HSE06 ΔSCF on r2SCAN geometries run on non-crystalline In-Ga oxide of metal composition In:Ga = 1:1, nearest metal to an H on metal at an O vacancy holding one H (charge -1; with two electrons trapped on metals) (remark: not checked against measurements; a learned potential made the glass; most sites may ionize in a larger cell; some sites aren't minima in HSE06; most sites are probably less stable than at charge +1) finished: In 3d binding energy shift scatter (1σ, 12 sites where the selected atom is In) = 0.25 eV